GGA-PBE gives Nb$_{2}$LiNaO$_{6}$ in R3 a mixing enthalpy with respect to R$\bar{3}$ LiNbO$_{3}$ and R$\bar{3}$ NaNbO$_{3}$ of 9.440 meV/atom.

GGA-PBEsol gives purple plague (AuAl$_{2}$) a bulk elastic modulus of 115 GPa.

DFT-LDA gives CsCl-type AgY a D(E) averaged from about 0.2 eV below to about 0.2 eV above E$_{F}$ of 0.661 states/eV per atom and a Fermi velocity averaged over the Fermi surface of 5.448 10⁵ m/s.

MS2 gives ordered Cd$_{0.5}$Zn$_{0.5}$S in P$\bar{4}$m2 a hole effective mass m$_{h}$* harmonically averaged over directions of 0.373 m0.